First-principles data

4H-SiC, Cr atom occupying a Si lattice site (Cr_Si), 4H polytype, charge 0, spin 1, on the quasi-cubic site of Si, about C3v symmetry, nucleus: C with 4 Si at 1.88 to 1.89 Å, 3.64 Å from the atom with the most spin, mean of 6 alike by HSE06 → ¹³C isotropic hyperfine parameter a_iso 0.28 MHz, ¹³C anisotropic hyperfine parameter b (A∥ = a + 2b) 0.47 MHz, N↑ − N↓ in the atom's Voronoi cell 0.000 electrons